formula, case, theory, result
gaseous TaCl2(OEt)⁻, "doublet, anion of: dichloro(ethoxo)tantalum", ωB97X-D3(BJ), minimum center–ligand bond length r(Ta–Cl) 2.368 angstrom; longest Ta(center)–Cl(ligand) distance 2.386 angstrom; internuclear separation R(Ta–O) 1.871 angstrom; ∠Cl–Ta–Cl 102 degrees; min ∠Cl-Ta-O 119 degrees; largest angle subtended at Ta by Cl and O 139 degrees
gaseous TaCl4(OSiH3)⁺, "doublet, cation of: tetrachloro(siloxo)tantalum", ωB97X-D3(BJ), minimum center–ligand bond length r(Ta–Cl) 2.239 angstrom; longest Ta(center)–Cl(ligand) distance 2.420 angstrom; internuclear separation R(Ta–O) 1.784 angstrom; θ_min(Cl–Ta–Cl) 63 degrees; largest Cl–Ta–Cl bond angle 143 degrees; min ∠Cl-Ta-O 105 degrees
gaseous TaCl5(PMe3)⁻, "doublet, anion of: pentachloro(trimethylphosphine)tantalum", ωB97X-D3(BJ), minimum center–ligand bond length r(Ta–Cl) 2.367 angstrom; longest Ta(center)–Cl(ligand) distance 2.428 angstrom; internuclear separation R(Ta–P) 2.597 angstrom; θ_min(Cl–Ta–Cl) 89 degrees; largest Cl–Ta–Cl bond angle 175 degrees; min ∠Cl-Ta-P 77 degrees
gaseous TaCl3(OH)2, -, PBE0-D3(BJ), "min. d(Ta-Cl) (central atom–ligand) 2.282 angstrom; longest Ta-Cl bond length, centre to ligand 2.375 angstrom; Ta-L bond length (L bound through O) 1.871 angstrom; IAO partial charge of the central Ta atom 1.61 e; Bader charge of the central Ta atom 2.83 e"